DFT results

La2O2Te in #139 by r2SCAN+rVV10 => bulk modulus 75 GPa
Ba3Ga4O9 in #2 by r2SCAN+rVV10 => density 5.25 g/cm³, energy above competing phases -10 meV/atom, cohesive energy 5.35 eV/atom
Li3PaO4 in #139 by HSE => calculated band gap 5.06 eV
CsZnTiOF5 in Imma by HSE => net moment 0.00 μB per atom
Sr3ReN4 in #42 by r²SCAN => net moment 0.00 μB per atom
hexagonal FeInO3 in #194 by r²SCAN => largest atomic moment 3.69 μB, magnetisation 0.00 T, lead of parallel spins over the best other order -272 meV per magnetic atom
Ag2HgSiTeS3 in #8 by r2SCAN+rVV10 => volume 23.7 Å³ per atom
Ca2MnSbO6 in #11 by Boltzmann equation in r2SCAN+U => share of the lattice thermal conductivity that is tunnelling between modes at 300 K by the Boltzmann equation in r2SCAN+U 12.20 %, mean width of the phonons, as a share of their frequency, at 300 K by the Boltzmann equation in r2SCAN+U 2.18 %
Gd2Fe12P7 (10-1) in #6 by r²SCAN => surface energy 1.61 J/m²
antifluorite Na2O by r2SCANh (remark: without LO-TO splitting) => top optical phonon 303 cm⁻¹
LiZr3In4 in #139 by GGA-PBEsol => volume 20.8 Å³ per atom
Mg2HgZn2Se5 in I-4m2 by ensemble Monte Carlo (on r2SCAN's valleys corrected by HSE06) => maximum drift velocity of electrons 1.66 10⁷ cm/s, field at which electrons reach 90% of their maximum velocity 35 kV/cm, electron mobility along the field by Monte Carlo 540 cm²/(V s), mean energy of electrons at 20 kV/cm 0.065 eV, mean velocity of electrons over their first 50 nm at 20 kV/cm 0.79 10⁷ cm/s, drift velocity of electrons at 20 kV/cm 0.965 10⁷ cm/s